Computed values

## C8H7SbTe2 in P2_1, No. 4, biaxial ε∥ = -1%, (001) plane
r²SCAN+D3(BJ) results
longest Sb bond length in the first coordination shell: 1.777 Å
perpendicular strain ε⊥ along the (001) normal: 1.429 %

## TaTi2SiC4 in P3m1, No. 156
HISS results
density of electronic states g(E) within roughly 0.2 eV on either side of the Fermi level: 0.188 states/eV per atom

## HfZr2PdNi3Sb4 in Pm, No. 6, biaxial ε∥ = -0.8%, (001) plane
DFT-r2SCAN results
mean atomic volume: 19.2 A^3/atom

## chalcopyrite cadmium silicon diphosphide
OFR2 results
mean atomic volume: 21.0 A^3/atom

## HfTaSnTe6 in P3m1, +2% uniaxial strain along [11-20]
MVS results
density of electronic states g(E) within roughly 0.2 eV on either side of the Fermi level: 0.312 states/eV per atom

## Pb4SnS2Se3 in R-3m, No. 166
DFT-HSE06 results
computed electronic band gap: 0.62 eV

## MnVPt6Ni in Fmm2, No. 42
DFT-PBEsol results
magnetization M: 0.44 μB/atom

## Ti6IrPd in Pm-3
v2-sregTM results
computed electronic band gap: 0.00 eV

## MnCo4Te6 in R-3, No. 148
GAM results
remark: not the ground state
magnetization M: 0.38 μB/atom

## Zr5TaSiC3 in P3m1, No. 156
DFT (LDA) results
density of electronic states g(E) within roughly 0.2 eV on either side of the Fermi level: 0.526 states/eV per atom

## C18H4F4N4S4 in P-1, No. 2, at a pressure of 2 GPa
rev-vdW-DF2 results
computed electronic band gap: 1.01 eV

## K2SnI6 in P4/mnc
DFT-r2SCAN results
mean atomic volume: 42.5 A^3/atom